Within r2SCAN, CsCl-type RhAl(110) with one adsorbed Ti atom per cell (100 Å² surface cell) is found to have a mean Al–Ti bond distance across the interface between added atoms and substrate of 2.79 Å and a mean Rh–Ti bond distance across the interface between added atoms and substrate of 2.31 Å.